Simulation summary

[GGA-PBEsol] Mg2Si, thin film exposing the (111) face, thickness ≈ 15 Å: lattice constant a = 4.472 Å, mean distance to the nearest neighbour = 2.710 Å, height between the outermost atoms = 12.42 Å
[PBE+D3(BJ)] Se [P3121], S substituting for Se, 1 in 27: lattice constant a = 4.080 Å, lattice constant c = 5.104 Å, mean distance from the doped site to its 2 nearest neighbours = 2.282 Å, change in volume per atom = -0.181 %
[GGA-PBE] BaCaW2O8 [C2], Cl substituting for O (site 2 of 2), 1 in 16: lattice constant a = 7.967 Å, lattice constant b = 12.26 Å, lattice constant c = 5.725 Å, mean distance from the doped site to its nearest neighbour = 2.441 Å, change in volume per atom = 5.518 %
[GGA-PBE] monoclinic ordered Ga0.5Al0.5Sb [Cm]: lattice constant a = 6.264 Å, lattice constant b = 5.600 Å, lattice constant c = 6.287 Å, density = 5.908 g/cm³, mean distance to the nearest neighbour = 2.835 Å, β of the conventional cell = 119.9 °
[r²SCAN+D3(BJ)] trigonal Sn3S2Se4 [P3m1]: lattice constant a = 3.770 Å, lattice constant c = 18.48 Å
[r²SCAN+D3(BJ)] monoclinic MoWS2Se2 [Pm]: lattice constant a = 5.608 Å, lattice constant b = 3.237 Å, lattice constant c = 6.601 Å, density = 7.251 g/cm³, mean distance to the nearest neighbour = 2.444 Å, β of the conventional cell = 106.5 °
[GGA-PBE] rhombohedral MgPbSeTe [R3m]: lattice constant a = 4.271 Å, lattice constant c = 21.38 Å, density = 6.459 g/cm³, mean distance to the nearest neighbour = 2.952 Å, shortest distance between two atoms = 2.797 Å
[GGA-PBE] trigonal Ti3CN2 [P-3m1], Mo_Ti (next to 6 N), dopant: Mo, 16.7%: lattice constant a = 3.017 Å, lattice constant c = 7.506 Å, mean distance from the doped site to its 6 nearest neighbours = 2.185 Å, change in volume per atom = 0.751 %
[GGA-PBEsol] trigonal ZnMg2O3 [P-3m1], Cu_Zn, 1/4 substitution: lattice constant a = 2.994 Å, lattice constant c = 7.297 Å, mean distance from the doped site to its 6 nearest neighbours = 2.134 Å, change in volume per atom = -0.300 %
[GGA-PBEsol] hexagonal Mo2K3O7I [P63/mmc], vanadium incorporated on the Mo sublattice, 1/4 substitution: lattice constant a = 6.063 Å, lattice constant c = 15.65 Å, mean distance from the doped site to its 4 nearest neighbours = 1.722 Å, change in volume per atom = -1.372 %
[r²SCAN+rVV10] α-SnO: lattice constant a = 3.800 Å, lattice constant c = 4.753 Å, density = 6.519 g/cm³, mean distance to the nearest neighbour = 2.221 Å, mean spacing of the layers = 4.753 Å; vs expt.: a = 3.796 Å (litharge type (B10)), density 6.446 g/cm³ (tetragonal, 273 K)
[GGA-PBEsol] trigonal GaAl5N4As2 [P31m]: lattice constant a = 5.926 Å, lattice constant c = 5.525 Å, density = 4.057 g/cm³, mean distance to the nearest neighbour = 1.989 Å, mean distance from As to its 4 nearest neighbours = 2.350 Å
[LDA] rhombohedral Fe2O3 [R-3c]: lattice constant a = 4.664 Å, lattice constant c = 13.13 Å
[rev-vdW-DF2] BN [Fmm2], C substituting for N, 1 in 12: lattice constant a = 2.529 Å, lattice constant b = 6.511 Å, lattice constant c = 4.374 Å, mean distance from the doped site to its 3 nearest neighbours = 1.514 Å, change in volume per atom = 0.644 %
[r²SCAN] HfNbCN [R3m], Ta substituting for Nb, 1 in 7: lattice constant a = 3.185 Å, lattice constant c = 15.72 Å, mean distance from the doped site to its 6 nearest neighbours = 2.221 Å, change in volume per atom = -0.066 %
[GGA-PBEsol] YSc3In3N7 [R3m]: lattice constant a = 3.274 Å, lattice constant c = 55.27 Å